Within r2SCANh, zinc aluminate spinel (#227) is found to have a highest vibrational frequency at Γ including longitudinal-transverse optical splitting of 844 1/cm.
In experiments on TmTe (Fm-3m), the zone-centre LO phonon is 146 cm⁻¹ (IR reflectivity). rock-salt TmTe (Fm-3m) (4f electrons in the valence) was studied in BLYP (remark: the same as without the splitting, since it is a metal in BLYP), where its highest vibrational frequency at Γ including longitudinal-transverse optical splitting equals 99.1 1/cm.
Within PBEsol+U, on the crystal relaxed again in that, 3R-copper(I) chromite is found to have a highest vibrational frequency at Γ including longitudinal-transverse optical splitting of 755 1/cm.
Within r2SCAN+D3, rubidium hexafluorozirconate (#164) is found to have a highest vibrational frequency at Γ including longitudinal-transverse optical splitting of 587 1/cm.
Experiment gives CaSe (Fm-3m) a zone-centre LO phonon of 220 cm⁻¹. Within r2SCANh, rock-salt CaSe (Fm-3m) is found to have a highest vibrational frequency at Γ including longitudinal-transverse optical splitting of 267 1/cm and a zone-centre longitudinal optic mode frequency of 267 1/cm.
Experimentally, Ge (Fd-3m) has a zone-centre LO phonon of 301 cm⁻¹ (300 K). Within r2SCAN, germanium-I (remark: from a repeat of the vibrations alone; the same as without the splitting, since it has no polar mode) is found to have a highest vibrational frequency at Γ including longitudinal-transverse optical splitting of 298 1/cm.
rubidium chlorate (#160) was studied in HSEsol, where its highest vibrational frequency at Γ including longitudinal-transverse optical splitting equals 1089 1/cm.
Ruddlesden-Popper distrontium titanate was studied in HSEsol, where its highest vibrational frequency at Γ including longitudinal-transverse optical splitting equals 753 1/cm.
hcp Zn (P63/mmc) was studied in PBE (remark: the same as without the splitting, since it has no polar mode), where its highest vibrational frequency at Γ including longitudinal-transverse optical splitting equals 132 1/cm.
Experiment gives CaO (Fm-3m) a zone-centre LO phonon of 587 cm⁻¹ (NaCl type, infrared reflection analysis). Within HSE06, rock-salt calcia (#225) is found to have a highest vibrational frequency at Γ including longitudinal-transverse optical splitting of 569 1/cm and a zone-centre longitudinal optic mode frequency of 569 1/cm.
Within vdW-DF-cx, Td-tungsten(IV) telluride (remark: the same as without the splitting, since it is a metal in vdW-DF-cx) is found to have a highest vibrational frequency at Γ including longitudinal-transverse optical splitting of 234 1/cm.
xenotime holmium(III) phosphate was studied in revPBE+D3, where its highest vibrational frequency at Γ including longitudinal-transverse optical splitting equals 1155 1/cm.
Within B3LYP, cubic silicon diphosphate (#205) is found to have a highest vibrational frequency at Γ including longitudinal-transverse optical splitting of 1354 1/cm.
MAX-phase CGeV2 was studied in r2SCAN-L (remark: the same as without the splitting, since it is a metal in r²SCAN-L), where its highest vibrational frequency at Γ including longitudinal-transverse optical splitting equals 655 1/cm.
CrO6Sc3 (#148) was studied in PBEsol, where its highest vibrational frequency at Γ including longitudinal-transverse optical splitting equals 709 1/cm.
Within B3LYP, orthoferrite YFO is found to have a highest vibrational frequency at Γ including longitudinal-transverse optical splitting of 641 1/cm.
As measured, CdS (P63mc) has a zone-centre LO phonon of 304 cm⁻¹ (wurtzite). wurtzite CdS (P63mc) was studied in r2SCAN+rVV10, harmonic, where its highest vibrational frequency at Γ including longitudinal-transverse optical splitting equals 300 1/cm.
Experiment gives SnTe (Fm-3m) a zone-centre LO phonon of 17.2 meV (rock salt, 4 K). rock-salt SnTe (Fm-3m) was studied in HSE06, where its highest vibrational frequency at Γ including longitudinal-transverse optical splitting equals 116 1/cm and its zone-centre longitudinal optic mode frequency equals 116 1/cm.
Within r2SCAN+rVV10, silver tungsten oxide (#34) is found to have a highest vibrational frequency at Γ including longitudinal-transverse optical splitting of 895 1/cm.
tetragonal Na3SbS4 (P-421c) was studied in r2SCAN, where its highest vibrational frequency at Γ including longitudinal-transverse optical splitting equals 402 1/cm.
monoclinic CuO (C2/c) was studied in r2SCAN, harmonic (remark: with Born charges and ε∞ in PBEsol+U), where its highest vibrational frequency at Γ including longitudinal-transverse optical splitting equals 616 1/cm.
Within r2SCAN, rutile MnF2 (P42/mnm) (remark: with HSE06's ε∞) is found to have a highest vibrational frequency at Γ including longitudinal-transverse optical splitting of 506 1/cm.
cubic perovskite barium zirconium oxide was studied in revPBE, where its highest vibrational frequency at Γ including longitudinal-transverse optical splitting equals 644 1/cm.
Experiment gives NiO (Fm-3m) a zone-centre LO phonon of 560 cm⁻¹ (NaCl-type, 298 K, black NiO, cation deficient, infrared). Within HSEsol, NiO (Fm-3m) is found to have a highest vibrational frequency at Γ including longitudinal-transverse optical splitting of 601 1/cm and a zone-centre longitudinal optic mode frequency of 601 1/cm.
Within r2SCAN+rVV10, titanium trisulphide (#11) is found to have a highest vibrational frequency at Γ including longitudinal-transverse optical splitting of 569 1/cm.
schafarzikite (FeO4Sb2) was studied in PBE0, where its highest vibrational frequency at Γ including longitudinal-transverse optical splitting equals 750 1/cm.
AlB2-type magnesium diboride (#191) was studied in revPBE+D3 (remark: the same as without the splitting, since it is a metal in revPBE+D3), where its highest vibrational frequency at Γ including longitudinal-transverse optical splitting equals 706 1/cm.
Within r2SCAN, sodium nitrite (#44) is found to have a highest vibrational frequency at Γ including longitudinal-transverse optical splitting of 1385 1/cm.
Within PBEsol, tetragonal sodium tetrathiophosphate (#114) is found to have a highest vibrational frequency at Γ including longitudinal-transverse optical splitting of 551 1/cm.
Within r2SCAN+D4, α-MoO3 (Pnma) is found to have a highest vibrational frequency at Γ including longitudinal-transverse optical splitting of 1064 1/cm.
orthorhombic antimony(III) selenide was studied in BLYP (remark: it relaxed far from the starting structure), where its highest vibrational frequency at Γ including longitudinal-transverse optical splitting equals 220 1/cm.
Experiment gives GaN (P63mc) a zone-centre LO phonon of 741 cm⁻¹ (E1, Raman). Within B3LYP, wurtzite gallium mononitride is found to have a highest vibrational frequency at Γ including longitudinal-transverse optical splitting of 734 1/cm.